Zr2SSeTe2 (space group Pm), two-dimensional crystal, 4 ML
functional: r2SCAN+D3(BJ)
mean distance to the closest neighbouring atom: 2.696 Å
z_max − z_min of the atomic positions: 22.71 Å
average spacing between adjacent layers: 6.449 Å

ReSeTe (space group P-1), two-dimensional crystal, 1-layer-thick film
functional: HSE06+D3
mean distance to the closest neighbouring atom: 2.515 Å
z_max − z_min of the atomic positions: 3.743 Å
length of lattice vector a: 6.762 Å
cell parameter along the b axis: 6.954 Å

PtCo4Ir (space group P-3m1), (10-10)-oriented surface, 4.5-Å-thick slab
functional: PBEsol
mean distance to the closest neighbouring atom: 2.366 Å
distance between the top and bottom atomic planes of the slab: 3.194 Å
minimum nearest-neighbour distance: 2.284 Å

Ga3La (space group C2/m), (001)-oriented surface, 13.9-Å-thick slab
functional: r2SCAN
mean distance to the closest neighbouring atom: 2.719 Å
distance between the top and bottom atomic planes of the slab: 12.77 Å
minimum nearest-neighbour distance: 2.474 Å

Pd3Sr2 (space group Cmce), (110)-oriented surface, 7.2-Å-thick slab
functional: r2SCAN
mean distance to the closest neighbouring atom: 2.784 Å
distance between the top and bottom atomic planes of the slab: 6.341 Å
minimum nearest-neighbour distance: 2.616 Å

MoTa (space group C2/m), (100)-oriented surface, 11.9-Å-thick slab
functional: r2SCAN
mean distance to the closest neighbouring atom: 2.686 Å
distance between the top and bottom atomic planes of the slab: 10.42 Å
minimum nearest-neighbour distance: 2.614 Å

Rh3Ru4 (space group P6_3/m), (0001)-oriented surface, 6.4-Å-thick slab
functional: r2SCAN
mean distance to the closest neighbouring atom: 2.588 Å
distance between the top and bottom atomic planes of the slab: 4.289 Å
minimum nearest-neighbour distance: 2.572 Å

V3Se4 (space group C2/m), (110)-oriented surface, 9.6-Å-thick slab
functional: PBEsol
remark: not the ground state
mean distance to the closest neighbouring atom: 2.395 Å
distance between the top and bottom atomic planes of the slab: 8.861 Å
minimum nearest-neighbour distance: 2.328 Å